Within DFT (r2SCAN), Ca on Ga's site next to Si on Ga's site in β-Ga2O3 in C2/m (charge 0, at a 6-fold site of Ga and a 4-fold site of Ga, C1 symmetry, local vibrational mode: the 3rd highest of 4, mainly a stretch of O-Si) (remark: its lab check passed, but had no case like this; may lie within the host's longitudinal optical band) is found to have a change in harmonic wavenumber when the defect's silicon-28 atom is replaced by silicon-30 of -8.6 cm⁻¹ and a ¹⁶O → ¹⁸O isotope shift of the harmonic frequency for an O atom 1.66 Å from the defect Si atom of -10.1 cm⁻¹.